Simulation summary

Within DFT-HSE06, the (C_N + V_N) complex in beta-silicon nitride (charge +1, spin 1/2, on the N site with 3 Si at a mean 1.74 Å and the N site with 3 Si at a mean 1.74 Å, about C1 symmetry, nucleus: Si with 2 N at 1.74 Å and 1 C at 1.85 Å, 1.85 Å from the atom with the most spin) (remark: this charge is never the stable one) is found to have a spin density integrated over the atom's Voronoi cell of 0.005 electrons, a Ns↑ − Ns↓ in the atom's PAW sphere of -0.004 electrons, a net p-electron spin within the atom's projector augmented-wave sphere of -0.008 electrons and an atomic d spin population ρd (PAW sphere) of 0.007 electrons.
Fe on Hf's site in HfZrO4 [Pc] (polar orthorhombic phase, Hf and Zr in alternate (001) planes, charge +2, spin 2, about C1 symmetry, nucleus: Hf with 7 O at 2.10 to 2.23 Å, 3.7 Å from the atom with the most spin) was studied in DFT-HSE06 (remark: a lower, rearranged state exists; the ground state is unsure), where its spin density integrated over the atom's Voronoi cell equals -0.004 electrons and its atomic d spin population ρd (PAW sphere) equals -0.003 electrons.
C on Si's site next to interstitial H in alpha-quartz SiO2 [P3221] (charge 0, spin 1/2, about C1 symmetry, nucleus: Si with 4 O at 1.60 to 1.65 Å, 2.67 Å from the atom with the most spin) was studied in DFT-HSE06 (remark: this charge is never the stable one), where its spin density integrated over the atom's Voronoi cell equals 0.004 electrons, its Ns↑ − Ns↓ in the atom's PAW sphere equals 0.002 electrons, its net p-electron spin within the atom's projector augmented-wave sphere equals 0.002 electrons and its atomic d spin population ρd (PAW sphere) equals 0.001 electrons.
The (In_Si + In_Si) complex in silicon-I (charge -1, spin 1/2, about D3d symmetry, nucleus: Si with 4 Si at 2.33 to 2.36 Å, 3.92 Å from the atom with the most spin, mean of 12 alike) was studied in DFT-HSE06, where its spin density integrated over the atom's Voronoi cell equals 0.000 electrons.
V_Ge in germanium-I (at the measured lattice, charge -2, spin 1, about C3v symmetry, nucleus: Ge with 4 Ge at 2.45 to 2.46 Å, 4.27 Å from the atom with the most spin, mean of 3 alike) was studied in r2SCAN on HSE06 geometries (remark: the ground state is unsure; probably depends on the cell's size; sensitive to the k-mesh), where its spin density integrated over the atom's Voronoi cell equals 0.024 electrons.
Within r2SCAN on HSE06 geometries, Zn_Si in sinoite (disilicon dinitride oxide) (charge +1, spin 3/2, about C1 symmetry, nucleus: Si with 1 O at 1.61 Å and 3 N at 1.70 to 1.74 Å, 1.74 Å from the atom with the most spin, mean of 3 alike) (remark: not fully relaxed) is found to have a spin density integrated over the atom's Voronoi cell of -0.005 electrons.
Cu on Si's site in zinc-blende SiGe [F-43m] (an ordered alloy, charge 0, spin 1/2, about Cs symmetry, nucleus: Ge with 1 Cu at 2.39 Å and 3 Si at 2.39 to 2.40 Å, with the most spin) was studied in DFT-HSE06 (remark: not the lowest state that a search found; not HSE06's ground state; probably depends on the cell's size; a mean over unlike nuclei or directions; sensitive to the k-mesh), where its spin density integrated over the atom's Voronoi cell equals 0.219 electrons, its Ns↑ − Ns↓ in the atom's PAW sphere equals 0.020 electrons and its net p-electron spin within the atom's projector augmented-wave sphere equals 0.122 electrons.
Within DFT-HSE06, F on O's site in HfSiO4 [I41/amd] (charge 0, spin 1/2, about Cs symmetry, nucleus: Si with 3 O at 1.61 to 1.62 Å and 1 Si at 2.66 Å, with the most spin) (remark: this charge is never the stable one) is found to have a spin density integrated over the atom's Voronoi cell of 0.448 electrons, a Ns↑ − Ns↓ in the atom's PAW sphere of 0.087 electrons, a net p-electron spin within the atom's projector augmented-wave sphere of 0.135 electrons and an atomic d spin population ρd (PAW sphere) of 0.033 electrons.
Within r2SCAN on HSE06 geometries, V_O in hexagonal lanthana (charge -2, spin 1, on the O site with 4 La at a mean 2.39 Å, about C3v symmetry, nucleus: La with 7 O at 2.37 to 2.77 Å, 6.02 Å from the atom with the most spin) is found to have a spin density integrated over the atom's Voronoi cell of -0.097 electrons.
Within r2SCAN on HSE06 geometries, O on C's site in C [Fd-3m] (charge -1, spin 1/2, about Cs symmetry, nucleus: C with 4 C at 1.54 to 1.55 Å, 2.51 Å from the atom with the most spin, mean of 2 alike) is found to have a spin density integrated over the atom's Voronoi cell of 0.010 electrons.
Within PBEsol on HSE06 geometries, La_Hf in monoclinic hafnia [P21/c] (charge +2, spin 3/2, about C1 symmetry, nucleus: La with 7 O at 2.34 to 2.42 Å, part of the defect, 4.31 Å from the atom with the most spin) (remark: a lower, rearranged state exists) is found to have a spin density integrated over the atom's Voronoi cell of 0.049 electrons.
O_i in rutile tin dioxide [P42/mnm] (charge +1, spin 1/2, about C1 symmetry, nucleus: Sn with 6 O at 1.96 to 2.11 Å, 2.11 Å from the atom with the most spin) was studied in DFT-HSE06, where its spin density integrated over the atom's Voronoi cell equals 0.000 electrons, its Ns↑ − Ns↓ in the atom's PAW sphere equals -0.001 electrons, its net p-electron spin within the atom's projector augmented-wave sphere equals -0.001 electrons, its atomic d spin population ρd (PAW sphere) equals 0.002 electrons and its f-electron spin density integrated over the atomic PAW sphere equals 0.001 electrons.
The (N_As + V_Ga) complex in zincblende gallium arsenide [F-43m] (charge -1, spin 1, about Cs symmetry, nucleus: Ga with 4 As at 2.44 to 2.47 Å, 2.44 Å from the atom with the most spin, mean of 2 alike) was studied in PBEsol on HSE06 geometries, where its spin density integrated over the atom's Voronoi cell equals 0.015 electrons.
Within DFT-HSE06, F_O in monoclinic zirconium dioxide [P21/c] (charge 0, spin 1/2, on the O site with 3 Zr at a mean 2.09 Å, about C1 symmetry, nucleus: F with 3 Zr at 2.19 to 2.28 Å and 1 O at 2.49 Å, part of the defect, 2.22 Å from the atom with the most spin) is found to have a spin density integrated over the atom's Voronoi cell of 0.011 electrons and a net p-electron spin within the atom's projector augmented-wave sphere of 0.001 electrons.
Within PBEsol on HSE06 geometries, W_i in 4H-silicon carbide (4H polytype, charge +3, spin 1/2, about Cs symmetry, nucleus: Si with 4 C at 1.83 to 1.99 Å and 1 W at 2.50 Å, 2.5 Å from the atom with the most spin, mean of 2 alike) is found to have a spin density integrated over the atom's Voronoi cell of 0.030 electrons.
Within r2SCAN on HSE06 geometries, the (F_O + F_i) complex in IGZO (InGaZnO4) [P2/m] (Ga and Zn ordered in rows, charge +1, spin 1/2, on the O site with 2 Ga and 2 Zn at a mean 1.99 Å, about C1 symmetry, nucleus: F with 1 Ga at 1.91 Å and 2 Zn at 1.95 to 2.07 Å, part of the defect, 2.33 Å from the atom with the most spin) is found to have a spin density integrated over the atom's Voronoi cell of 0.019 electrons.